Simulation summary

optB88-vdW//rev-vdW-DF2 predicts that the reaction Ru(Cp)* → Ru* + (Cp)* on Ru(10-15) (remark: this method puts whole depositions too far uphill) has a ΔE_rxn (species adsorbed separately) of 0.31 eV.
RPBE at r²SCAN's lattice gives C on O's site next to Sr on Hf's site in monoclinic HfO2 (space group P21/c) (charge -2, at a 3-fold site of O, C1 symmetry) a C–O bond length at the defect of 1.635 angstrom.
HSE06 ΔSCF on r²SCAN+rVV10 geometries gives an O atom (in AlClHO; bonded to H and Al, and to Zn of the surface) of the adsorbed product of the step O-AlMeCl* + H2O → O-AlCl(OH)* + CH4 (earlier: AlMe2Cl monomer binds at O-H and loses Me as CH4) on OH-terminated amorphous InGaZnO4 (6.9 OH nm⁻²) (coverage 0.86 per nm²) (remark: not checked against measurements; one small patch, and a learned potential made the glass; the surface is metastable, as it has a lower form; the product may have lower forms) an oxygen 1s core-electron binding energy shift (ΔCEBE) from O bonded to 2 H in gaseous H2O of -2.70 eV.
a collision-limit estimate on CCSD(T)//PBE0-D3(BJ) predicts that the gas-phase reaction ZrCl3(NC4H8) → ZrCl3 + NC4H8 (NC4H8: pyrrolidino) (remark: not checked against measurements) has a log10 of an upper bound on the high-pressure rate constant in s⁻¹ at 200 °C of -23.0, a log10 of an upper bound on the high-pressure rate constant in s⁻¹ at 300 °C of -15.7 and a log10 of an upper bound on the high-pressure rate constant in s⁻¹ at 400 °C of -10.5.
LAK on r²SCAN geometries predicts that an O atom (bonded to 1 In and 3 Zn; 2.79 Å from the defect) at interstitial H (charge -1; as H on metal; nearest metals In at 1.7 Å, In at 2.4 Å, In at 3.1 Å, Zn at 3.3 Å and Zn at 3.6 Å) in amorphous InGaZnO_x (In/Ga/Zn molar ratio 4/2/3) (remark: such values missed their lab check; a learned potential made the glass; usually not the lowest form at this charge; the sign means little, as η is near 1) has a ¹⁷O NMR quadrupolar coupling parameter C_Q of -1.55 MHz.
r²SCAN+rVV10 predicts that a free-standing (010) film of 5 cation layers cut from antipolar orthorhombic (Pbca) Hf0.5Zr0.5O2 (indexed on a 10.0 × 5.2 × 5.1 Å cell, Hf and Zr in alternate planes, bare) (remark: not checked against measurements) has a surface formation energy (mean of both faces) of 2.08 J m-2, a ΔE vs. bulk monoclinic (P21/c) of 681.8 meV per cation, a relative energy of the parent bulk polymorph, referenced to bulk monoclinic P21/c of 21.6 meV per cation and an absolute vacuum-level difference between the two surfaces of 0.88 eV.
LAK with a full core hole on r²SCAN geometries gives an O atom (of a hydroxyl; neighbours In at 2.17 Å (which has 6 O), In at 2.25 Å (6 O), In at 2.29 Å (6 O); H at 0.967 Å; 0.97 Å from the defect) at interstitial H (charge +1; as a hydroxyl; nearest metals In at 2.7 Å, In at 2.7 Å, In at 2.8 Å, In at 3.2 Å and Ga at 3.4 Å) in amorphous In-Ga-Zn oxide (In:Ga:Zn = 2:1:1) (1 eV broadening, energy scale calibrated to ZnO's measured peak) (remark: not checked against measurements; a learned potential made the glass) a peak absorption cross section at the oxygen K edge (1st peak out of 2) of 1.28 Mb and a cross section at the 2nd of 2 maxima in the O K-edge NEXAFS of 0.85 Mb.
r²SCAN on r²SCAN+rVV10 geometries predicts that a surface Mo atom (bonded to 10 Mo, and to F and W of the adsorbate; level with the adsorbate-free surface's top heavy atom; one of 2 alike) beside the adsorbed product of the step WF6 → WF5* + F* on bare Mo(110) slab (coverage 0.89 per nm²) (remark: the product may have lower forms) has an initial-state Bader charge of Mo (no core hole) of 0.19 e and a QTAIM charge of Mo in the presence of the core hole, including the hole's charge of -0.27 e.
HSE06 on r²SCAN geometries predicts that a Ga atom (bonded to 4 O at 1.79 to 1.91 Å) in amorphous Ga-Zn-O with Ga:Zn = 2:1 (defect-free, quenched sample 1) (remark: such values missed their lab check; a learned potential made the glass) has a ⁷¹Ga quadrupolar coupling constant C_Q of 24.2 MHz.
hybrid DFT (HSE06) gives Te on O's site in α-quartz SiO2 (space group P3221) (in its lowest form at each charge) (remark: the supercell may bias an open shell's anisotropy; not checked against measurements) a (+1/0) charge transition level above the VBM at -1.5% hydrostatic volume change of 2.807 eV, a (+1/0) charge transition level above the VBM at +1.5% hydrostatic volume change of 2.697 eV, a thermodynamic transition level ε(+1/0) relative to the valence band maximum under -2% biaxial strain in the (001) plane of 2.894 eV, a thermodynamic transition level ε(+1/0) relative to the valence band maximum under +2% biaxial strain in the (001) plane of 2.587 eV, a defect level E(+1/0) − Ev in the most stable orientation, uniaxially stressed along [100] to -1% strain of 2.786 eV and a defect level E(+1/0) − Ev in the most stable orientation, uniaxially stressed along [100] to +1% strain of 2.712 eV.
r²SCAN ΔSCF on HSE06 geometries gives a Si atom (bonded to 3 Si at 2.37 to 2.38 Å; 0.0 Å from the defect's centre; 0.3 Å into the Si from the interface) at a Si dangling bond (backed by three Si, a centre of the Pb family) (charge -1; 0.3 Å into the Si from the interface) in a stack of SiO2 film on the Si(111) substrate (remark: atoms' shifts narrowly missed their lab check; one small model of the interface; the frozen core made Si's shifts 12% too large in test molecules) a Si 2p chemical shift relative to the same atom in the absence of the defect of -1.52 eV.
transition-state theory on rev-vdW-DF2//r²SCAN+rVV10 (no better than guessing on published processes) gives the initial uptake of MoO2Cl2 after the inhibitor (dimethylamino)trimethylsilane (100 Pa; a full layer wherever it stays) on bare W(110) as against amorphous HfO2 with 6.7 × 10¹⁴ OH/cm² (precursor at 10 Pa) (remark: this method missed its lab check on sticking probabilities; first steps on ideal surfaces, not a film's selectivity; one patch of a glass that a learned potential made; this approach missed its lab check on selectivity; uptake on W(110) may be too high) a log10 of the relative uptake rate on W(110) versus HfO2 at 250 °C of 5.0.
hybrid DFT (HSE06) gives a vacancy of Mg in MgO (space group Fm-3m) (in its lowest form at each charge) (remark: the supercell may bias an open shell's anisotropy; not checked against measurements) a minimum dE_f/dε over defect orientations for biaxial tensile strain in the (001) plane, q = -1, EF at the VBM of -60 meV/%, a largest (most positive) strain derivative of the formation energy among defect orientations, (001) biaxial tension, charge state -1, Fermi level at the valence band maximum of -32 meV/%, a strain derivative of the defect formation energy for uniaxial stress along [110] (tensile strain positive), charge state -1, EF at the VBM, minimum over defect orientations of -28 meV/% and an upper limit over orientations of the formation energy vs. tensile strain slope, uniaxial stress along [110], charge -1, Fermi energy at the valence band edge of -15 meV/%.
r²SCAN-D4//ωB97X-D3(BJ) predicts that the silyl-transfer reaction Pt(CH2CHCH2)2 + SiH4 → Pt(CH2CHCH2)(SiH3) + CH3CHCH2 in the gas phase (remark: not checked against measurements) has a ΔrH(298 K) of 55.8 kJ mol⁻¹.
ωB97M-V/SMD//B3LYP-D4 with no outer waters gives the aqueous conversion of [Fe(C3H7NO2)(OH)(H2O)4]²⁺ (octahedral, sextet, ligand bound by 1 carboxyl O, protonated at amine N) to [Fe(C3H7NO2)(OH)(H2O)3]²⁺ (octahedral, sextet, ligand bound by 2 carboxyl O, protonated at amine N) (balanced by liquid water; ligand, in any protonation state: L-alaninate) (remark: not checked against measurements) a ΔG⦵ at 25 °C of 6.6 kJ mol⁻¹.
scalar-relativistic Hartree-Fock gives the isolated neutral Mg–Os diatomic system (lowest electronic state found, head-on collision, by centre-of-mass energy) (remark: not checked against measurements; lacks spin-orbit coupling, which matters here) a minimum internuclear distance at a collision energy of 1 eV of 2.176 angstrom, a minimum internuclear distance at a collision energy of 3 eV of 1.932 angstrom, a minimum internuclear distance at a collision energy of 10 eV of 1.615 angstrom, a minimum internuclear distance at a collision energy of 30 eV of 1.319 angstrom and a minimum internuclear distance at a collision energy of 100 eV of 1.025 angstrom.
optB88-vdW//rev-vdW-DF2 predicts that the reaction C2H4* → 2 CH2* on Co(0001) (remark: not checked against measurements) has a ΔE_rxn (species adsorbed separately) of 0.55 eV.
HSE06+D3(BJ)//r²SCAN+rVV10 predicts that bare AlN(10-10) (remark: a thin slab's edges, which may be those of its other face) has a valence band maximum relative to the vacuum level of -6.30 eV and a conduction band minimum relative to the vacuum level of -2.43 eV.
hybrid DFT (HSE06) predicts that V_O with 2 added H near the a-HfO2/a-In2O3 interface (5.4 Å into the amorphous HfO2 from interface 1) (remark: one site in one model; a nearby site is lower; a lower state of another sort isn't counted; a lower structure may be missing; the passivant doesn't stay bonded at the defect; not checked against measurements) has an E_reaction (passivation, H2 reservoir) at EF = E_midgap of amorphous In2O3, negative for exothermic of -3.73 eV.
transition-state theory on HSE06-D3(BJ)//r²SCAN+rVV10 predicts that the etch step (*Si)(*SiH)SiCl2 + Cl2(g) → (*SiH)SiCl3 + *SiCl (Cl2 breaking the Si-Si back bond; once the site has reacted with 1 HCl) on H-terminated Si(110) (one H per surface Si atom) (1.25 nm² cell) (remark: r2SCAN+rVV10 missed its lab check on barriers; a lower path may exist) has a log10 of the reaction rate per free site in s⁻¹ from the gas phase at 1 Torr and 25 °C of -15.9, a log10 of the reaction rate per free site in s⁻¹ from the gas phase at 1 Torr and 250 °C of -8.0, a log10 of the reaction rate per free site in s⁻¹ from the gas phase at 1 Torr and 600 °C of -3.6, a log10(k/s⁻¹) for barrier crossing from the adsorbed state at 25 °C of -9.8, a log10(k/s⁻¹) for barrier crossing from the adsorbed state at 250 °C of -0.5 and a log10(k/s⁻¹) for barrier crossing from the adsorbed state at 600 °C of 4.5.
hybrid DFT (HSE06) predicts that a Ge dangling bond with two Ge back bonds and one O back bond near the Ge(001)/Al2O3 interface after H addition (0.2 Å into the Ge from interface 2, the lower (001) face of Ge against Al2O3) (remark: one site in one model; a lower structure may be missing; not checked against measurements) has a binding energy Eb (> 0 if bound) with respect to the H interstitial 6.8 Å deep in Ge, for EF at the Ge VBM of 1.49 eV, an E_bind w.r.t. interstitial H lying 6.8 Å into the Ge (mid-gap Fermi energy in Ge, positive for exothermic binding) of 2.00 eV and an energy gained on trapping H from an interstitial site 6.8 Å deep in the Ge with EF at the bottom of the Ge conduction band of 1.37 eV.
LAK predicts that orthorhombic NaPd3Si2 (space group Imm2) (r2SCAN structure, axes c < a < b) has a Fermi velocity averaged over the Fermi surface of 5.74 ×10⁵ m/s.
HSE06+rVV10 on r²SCAN+rVV10 geometries predicts that Re (single atom) / free-standing pristine 1L 1T-SnS2 (remark: not checked against measurements; a trap on the path costs more to leave) has an Eb for penetration through the sheet, from the landing site of 1.07 eV.
RPBE gives an Au(110) substrate with a pseudomorphic Ni coating (remark: the same calculation in r2SCAN+rVV10 missed its lab check on wetting; two layers have merged into one denser, buckled layer) a ΔEf (ML 3) per atom vs. unstrained bulk metal of -0.11 eV.
r²SCAN+rVV10 gives the reaction Cu* + Htfac(g) → Cu(tfac)* + H* (on O) (tfac = trifluoroacetylacetonate) at a top Cu atom (originally bonded to 1 O) on clean Cu2O(111) slab (1.24 nm² cell) (remark: not checked against measurements) an energy of reaction for ligand uptake of -1.58 eV.
rev-vdW-DF2 gives CH4 adsorbed on Rh(211) a maximum C-H bond length within the adsorbate of 1.12 angstrom.
r²SCAN on r²SCAN+rVV10 geometries gives one Cl2 molecule in sp²-bonded amorphous phase of BN (at one cell's lowest site, centred 2.63 Å from the nearest atom of the undisturbed glass, closest contact Cl to N 2.40 Å) (remark: not checked against measurements; the glass is a bond-switching model; for the intact gas, which may also react with the glass) a solution energy E_sol (gas-phase reference, negative = bound) of 1.10 eV.
r²SCAN + a Boltzmann size-effect model predicts that B2 PdCu ((110) top surface, current in that plane and perpendicular to [001], single crystal with fully diffuse surfaces) (remark: not checked against measurements; its bulk resistivity comes from a calculation that missed its lab check) has a 295 K resistivity of a 5 nm-thick film of 7.40 micro-ohm cm, a 295 K resistivity of a 10 nm-thick film of 5.73 micro-ohm cm and a 295 K resistivity of a 20 nm-thick film of 4.77 micro-ohm cm.
r²SCAN ΔSCF on r²SCAN+rVV10 geometries predicts that a surface Al atom (bonded to 5 O, and to S of the adsorbate; 2.0 Å below the adsorbate-free surface's top heavy atom) beside intact adsorbed EtSH on OH-terminated amorphous Al2O3 (7.2 OH nm⁻²) (coverage 0.90 per nm²) (remark: its lab check passed, but had no case like this; one small patch, and a learned potential made the glass; the surface is metastable, as it has a lower form; its calibration, in a metal, may not carry over) has an Al 2p3/2 BE (vs. E_vac of the adsorbate-free surface, one-point calibration to experiment) of 79.83 eV.
rev-vdW-DF2 predicts that ScCpCl adsorbed on Al/Sc-terminated Al3Sc(111) has a net atoms-in-molecules (AIM) charge of the adsorbate of 0.23 e, a ΔWF on adsorption, 1.16 nm² per adsorbate of -0.23 eV and a highest harmonic vibrational frequency of the adsorbate of 3147 cm^-1.
B2GP-PLYP-D3(BJ)//ωB97X-D3(BJ) predicts that the gas-phase dissociative ionization e⁻ + GeH2(NMe2) → GeH(NMe2)⁺ + H + 2 e⁻ (remark: not checked against measurements) has a thermochemical threshold at 0 K of 9.85 eV.
scalar-relativistic r²SCAN gives the isolated neutral S–Xe diatomic system (lowest electronic state found, spin-unrestricted) a ⟨S^2⟩ at 2 Å separation of 0.00, a ⟨S^2⟩ at 2.2 Å separation of 0.00, a ⟨S^2⟩ at 2.4 Å separation of 0.00, a ⟨S^2⟩ at 2.6 Å separation of 2.01, a ⟨S^2⟩ at 2.8 Å separation of 2.01 and a ⟨S^2⟩ at 3 Å separation of 2.01.